DFT results

cuprite (copper(I) oxide) (biaxial ε∥ = +4.5%, (001) plane) was studied in rigid-ion Morse (force field), where its strain energy Es equals -4.261 meV atom⁻¹ and its average in-plane stress (σxx + σyy)/2 (tensile > 0) equals -1.164 GPa.

tetragonal ordered Hf0.75Ti0.25O2 (I-42m) (+2.4% [110] uniaxial strain) was studied in r2SCAN, where its strain averaged over the two transverse directions equals -1.156 %.